| Compound | Space group | Case | Theory | Remark | Result |
|---|---|---|---|---|---|
| Si-O cleavage by aqueous HF/CH3COOH in a Si(OH)$_3$-OSi(OH)$_3$ cluster representing SiO$_2$ | - | associative mechanism, 3 additional explicit waters, preformed etchant complex at 1 mol/L | ωB97M-V/SMD//B3LYP-D4 | this method missed its lab check | free energy of the product complex with respect to the isolated reactants at 25 °C 4.0 kJ mol⁻¹ |
| tetragonal Mo$_5$Si$_3$ | I4/mcm, No. 140 | N substituting for Mo in an off-center position, Mo(16k) | LAK + defect scattering theory | not checked against measurements; another form has nearly the same energy | Δρ$_0$,avg/c in the dilute limit 54.9 μΩ cm per at.% |
| near-interface Si vacancy in HfO$_2$/Si(001) | - | in Si, 4.6 Å from interface 1 (upper Si(001) face in contact with HfO$_2$), site coordinated by 4 Si | r2SCAN meta-GGA | one site in one model; the defect moves or rebonds away from this site; not converged with the cell's size; the same calculation in HSE06 missed its lab check | (0/-1) charge transition level above the Si VBM 0.63 eV |
| adsorbed SiH$_3$OC(CH$_3$)(CHC(CH$_3$)(O)) on Mo(110) | - | - | rev-vdW-DF2 | this method missed its lab check; a lower, chelated state may have been missed; some starts fell apart, so it may be short-lived | adsorption energy E$_{ads}$ (negative = bound) -4.38 eV; E$_{form}$ using CH$_4$, H$_2$O, SiH$_4$ and H$_2$ gases as references 0.76 eV |
| cubic ScRh$_3$C | Pm$\bar{3}$m, No. 221 | r2SCAN-optimized geometry | LAK | its Fermi surface is small, so slight doping could change this greatly | product of bulk resistivity and electron mean free path, ρ₀λ, for constant mean free path 171 ×10⁻¹⁶ Ω m² |
| bare Ru(0001) versus amorphous SiO2 with 4.1 OH per nm² | - | initial uptake of bis(ethylcyclopentadienyl)ruthenium after the inhibitor bis(dimethylamino)dimethylsilane (100 Pa; a layer with a one-molecule gap in each cell wherever it stays), precursor at 10 Pa | transition-state theory on r2SCAN+rVV10 (no better than guessing on published processes) | this method missed its lab check on sticking probabilities; first steps on ideal surfaces, not a film's selectivity; one patch of a glass that a learned potential made; the slab has a lower form; this approach missed its lab check on selectivity; uptake on Ru(0001) may be too high; uptake on SiO2 may be too high | log10[uptake rate on Ru(0001) / uptake rate on SiO$_2$] at 150 °C 27.9; log10[uptake rate on Ru(0001) / uptake rate on SiO$_2$] at 250 °C 23.3; log10[uptake rate on Ru(0001) / uptake rate on SiO$_2$] at 350 °C 19.9 |
| Ga-Zn-O in the amorphous phase (Ga:Zn at. ratio 1:2) | - | O atom (bonded to 2 Ga and 2 Zn; 3.55 Å from the defect) at an O vacancy (charge 0; the missing O was bonded to 1 Ga and 3 Zn; nearest metals Zn at 1.5 Å, Ga at 1.7 Å, Zn at 2.0 Å, Zn at 3.1 Å and Zn at 3.2 Å) | HSE06 on r2SCAN geometries | such values missed their lab check; a learned potential made the glass | oxygen-17 quadrupolar coupling C_Q 2.52 MHz |
| Si-terminated fluorite-type NiSi$_2$(111) with one O adatom per surface cell | - | cleaved so that the top layer lies 0.78 Å above the next layer, (Ni), surface cell of 151 Å² | r2SCAN + Boltzmann transport | this method missed its lab check on pure metals | surface diffuseness 1 − p (0 = fully specular) 0.518; resistivity increase due to surface scattering times film thickness, per surface, for thick films 15.72 μΩ cm nm; diffuse surface scattering cross section per defect 3.5 Å²; Δ(ρt) relative to the clean surface, per defect per nm² 1.05 μΩ cm nm |
| amorphous phase of TiSi$_2$O$_6$ | - | one H2 molecule, most stable location in one simulation box, center-to-nearest-atom distance in undisturbed glass: 3.09 Å, shortest contact: H···O 2.90 Å | r2SCAN+rVV10 | not checked against measurements; a learned potential made the glass | binding energy of the dissolved species in the host (free gas as zero, negative if bound) -0.14 eV; zero-point energy (ZPE) contribution to the energy of solution 0.05 eV |
| α-cristobalite SiO2(101) with 4.9 single silanols per nm² | - | reaction O-Ru(EtCp)* + H2 → O-RuH* + EtCpH (co-reactant's ligand exchange; following O-H* + Ru(EtCp)(dmpd) → O-Ru(EtCp)* + Hdmpd; the grafted Ru is bonded to one O and one OH of the surface; dmpd = 2,4-dimethylpentadienyl), 1.63 nm² cell | ωB97M-V//r2SCAN+rVV10 | not checked against measurements; the reference surface relaxed to a lower form | adsorption energy before reaction, E(adsorbed) − E(separated) -0.42 eV; energy of the separated products relative to the separated reactants 3.02 eV; reaction energy at the most stable site found, from separated reactants to separated products 2.80 eV |
| Cu-for-Ru substitution at the Σ5 (310)[001] symmetric tilt grain boundary in RuAl of CsCl type | - | site of lowest segregation energy, one solute atom per 0.84 nm² | r2SCAN meta-GGA | - | d$_{min}$(Cu-Al) at the Cu solute 2.36 Å; d$_{min}$(Cu-Ru) at the Cu solute 2.54 Å; Bader charge of the Cu solute -0.35 e; Hirshfeld-partitioned magnetic moment of solute Cu 0.00 Bohr magnetons; Voronoi polyhedral volume of the Cu solute atom 15.8 Å3 |
| HfO$_2$/GaAs(001) stack (Ga-terminated substrate) | - | O atom (bonded to 4 Hf at 2.08 to 2.31 Å; 2.8 Å into the amorphous HfO2 from the interface) in a stack | HSE06 hybrid DFT | one small model of the interface | net charge on O from ground-state IAO population analysis -0.81 e |
| hydrolytic Si–N scission by liquid H2O in a Si(NHSiH$_3$)(OH)$_2$-NHSiH$_3$ cluster representing silicon nitride | - | associative mechanism, in pure water, 3 extra water molecules treated explicitly | LC-ωPBE-D3(BJ)/SMD//B3LYP-D4 | this method missed its lab check; in ωB97M-V/SMD it lies below a neighboring minimum, so is no barrier from that side | Gibbs energy ΔG of the Si–N bond-breaking transition state TS3 at 25 °C referenced to infinitely separated reactants 27.8 kJ mol⁻¹ |
| amorphous In-Zn oxide (In:Zn = 1:3) | - | O atom (bonded to 1 In and 3 Zn; 2.68 Å from the defect) at interstitial H (charge -1; as H on metal; nearest metals Zn at 1.6 Å, Zn at 1.7 Å, Zn at 2.6 Å, Zn at 2.6 Å and Zn at 2.8 Å) | r2SCAN meta-GGA | such values missed their lab check; a learned potential made the glass; usually not the lowest form at this charge; includes a lasting rearrangement of the glass | oxygen-17 quadrupolar coupling C_Q 2.59 MHz; quadrupole asymmetry parameter η 0.86 |
| substitutional nitrogen impurity (N_O) in amorphous In-Ga-Zn-O of composition In:Ga:Zn = 3:2:1 | - | at an O site originally bonded to Ga at 1.88 Å, Zn at 2.15 Å, In at 2.17 Å, Ga at 2.25 Å | HSE06 (relaxed in HSE06) | a learned potential made the glass; not checked against measurements, and a related check on crystals missed; one site in one model | reaction energy for filling the oxygen vacancy with ½N$_2$ (charge state 0 → -1, Fermi level at the CBM, negative if favorable) 0.31 eV; reaction energy for filling the oxygen vacancy with ½N$_2$ (charge state +2 → -1, Fermi level at the CBM, negative if favorable) -0.19 eV |
| LiNbO3-type LiTaO$_3$ | - | interstitial arsenic (As$_{i}$) | DD-RSH-CAM | a lower state may be missing; this method missed its lab check | maximum stable charge state 5 e; lower limit of the stable charge states -3 e |